Calculated properties

Crystal  Symmetry  Case  Theory  Remark  Result
TiSSe  -  bromine substituting for selenium (Br_Se) in a sheet, with 25% bromine  GGA-PBE  -  average DOS within approximately ±0.4 eV of the Fermi level 0.425 states/eV per atom
Be4MnRu  P6_3mc, #186  -  GGA-PBE  -  average DOS within approximately ±0.4 eV of the Fermi level 0.416 states/eV per atom; degree of spin polarisation around EF 39.53 %; largest on-site spin moment 2.656 μB
MnFeIn4O8  F-43m, #216  -  LDA  not the ground state; doubtful  average DOS within approximately ±0.4 eV of the Fermi level 0.251 states/eV per atom; degree of spin polarisation around EF -90.55 %
Se  Pbam  -  PBEsol+D3  -  average DOS within approximately ±0.4 eV of the Fermi level 0.472 states/eV per atom
InAlAsSb  R3m, #160  phosphorus substituting for arsenic (P_As), substituted fraction x = 1/7  PBE+D3  -  average DOS within approximately ±0.4 eV of the Fermi level 0.074 states/eV per atom
Si5C3Ge2  Cm  Ga substituting for Si (site 5 of 5), 6.67% Ga  optB88-vdW  -  average DOS within approximately ±0.4 eV of the Fermi level 0.129 states/eV per atom
TiPtSe4  P-3m1, #164  neutral titanium monovacancy (V_Ti), supercell of 36 atoms  PBE+D3(BJ)  -  average DOS within approximately ±0.4 eV of the Fermi level 0.404 states/eV per atom
ordered Ta0.5Nb0.5N  Pmm2, #25  carbon substituting for nitrogen (C_N) (next to 4 Nb and 2 Ta), with 25% carbon  r²SCAN  -  average DOS within approximately ±0.4 eV of the Fermi level 0.327 states/eV per atom
CrFeNi4S8  F-43m, #216  -  AM05  -  average DOS within approximately ±0.4 eV of the Fermi level 0.619 states/eV per atom
BaIn4Si3  P4/mmm, #123  -  WC  -  average DOS within approximately ±0.4 eV of the Fermi level 0.497 states/eV per atom
AlCu  P-6m2  Si substituting for Al, 1 in 18  GGA-PBEsol  doubtful  average DOS within approximately ±0.4 eV of the Fermi level 0.259 states/eV per atom
MoSeTe  Pmn21  As substituting for Te (site 1 of 2), 12.5% As  r²SCAN+D3(BJ)  -  average DOS within approximately ±0.4 eV of the Fermi level 0.301 states/eV per atom
SrCaIr2O6  Amm2, #38  -  LAK  -  average DOS within approximately ±0.4 eV of the Fermi level 0.236 states/eV per atom; degree of spin polarisation around EF -68.85 %; largest on-site spin moment 0.652 μB
Hf2ZrNb2S10  -  Sb substituting for S (site 6 of 10) in a sheet, 10% Sb  GGA-PBEsol  -  average DOS within approximately ±0.4 eV of the Fermi level 0.336 states/eV per atom
Cr2SeTe  P-3m1  neutral Se-on-Te antisite, 32-atom cell  GGA-PBE  -  average DOS within approximately ±0.4 eV of the Fermi level 0.536 states/eV per atom; degree of spin polarisation around EF 62.14 %; total magnetic moment per cell 62.93 μB; largest on-site spin moment 3.675 μB
ordered Zr0.5Ti0.5Si  Pmn2_1, #31  -  GGA-PBE  -  average DOS within approximately ±0.4 eV of the Fermi level 0.385 states/eV per atom
CoPdNiSi6  P3m1, #156  platinum substituting for nickel (Pt_Ni), substituted fraction x = 1/4  GGA-PBEsol  -  average DOS within approximately ±0.4 eV of the Fermi level 0.205 states/eV per atom
Fe2P-type CoNiP  -  -  LDA (VWN)  doubtful  average DOS within approximately ±0.4 eV of the Fermi level 0.585 states/eV per atom
W  Im-3m  neutral H interstitial, 32-atom cell  GGA-PBE  -  average DOS within approximately ±0.4 eV of the Fermi level 0.478 states/eV per atom
AlB2N2P  Imm2  neutral P vacancy, 30-atom cell  GGA-PBE  -  average DOS within approximately ±0.4 eV of the Fermi level 0.120 states/eV per atom
LaRu2P2  I4/mmm  Te substituting for P, 1 in 10  GGA-PBEsol  -  average DOS within approximately ±0.4 eV of the Fermi level 0.500 states/eV per atom
ScZrCo2In  Cmmm, #65  -  GGA-PBE  -  average DOS within approximately ±0.4 eV of the Fermi level 1.002 states/eV per atom
ordered RuGe0.2Si0.8  R-3m, #166  aluminum substituting for silicon (Al_Si) (8-fold site), with 8.33% aluminum  GGA-PBE  -  average DOS within approximately ±0.4 eV of the Fermi level 0.192 states/eV per atom
YCuAs2  P4/nmm  Sn substituting for As (4-fold site), 1 in 16  r²SCAN  -  average DOS within approximately ±0.4 eV of the Fermi level 0.271 states/eV per atom